First-principles data

At the DFT-LDA level, Au2 I4 K1 Tl1 (I222) (remark: doubtful) shows an effective mass of electrons of 0.60 m_0.
According to r²SCAN-L, Ca1 O3 Pd1 (P6₃/mmc) (at 8 GPa) has an orientationally averaged effective hole mass (harmonic average) of 2.075 m_0.
According to vdW-DF2, ordered Hf₀.₂₅Zr₀.₇₅N (C2/m) (+0.75% axial strain in the [100] direction) has a calculated band gap of 0.00 eV.
According to DFT (PBEsol), Cu2 Na1 Te4 V1 (P-42m) has an E_form of -0.25 eV atom⁻¹.
According to QSGW, Hf1 Pb1 Pd1 (F-43m) has a calculated band gap of 0.50 eV.
According to WC, Pb3 Se3 Sn1 Te1 (Amm2) has a cell volume per atom of 29.7 Å^3/atom.
At the HSE06 hybrid DFT level, Hf1 N4 Zn2 Zr1 (P2/m) (remark: without LO-TO splitting) shows a top zone-centre optical mode of 667 cm^-1.
At the SOGGA level, ordered Ta₀.₆₂₅Nb₀.₃₇₅ (P4/mmm) shows an E_form of 0.00 eV atom⁻¹.
At the DFT-LDA level, Ba1 Pb1 Rh1 Sr1 (R3m) (remark: doubtful) shows a mean Fermi speed of 3.337 10⁵ m/s.
At the r2SCAN meta-GGA level, Cd7 Cu1 (Fmmm) (in the Ag₇Cu lattice) shows a calculated band gap of 0.00 eV.
At the DFT-LDA level, S (P3₂21) (+0.5% axial strain in the [0001] direction) shows a calculated minimum direct band gap of 2.242 eV.
At the PBEsol+DMFT level, Ti4CoCu (P4/mmm) (-0.5% biaxial strain in the (110) plane) shows a highest long-lived on-site d-electron moment in the paramagnetic (PM) phase of 0.298 μB, a max. instantaneous d moment of 1.675 μB and a quasiparticle mass enhancement of 1.323.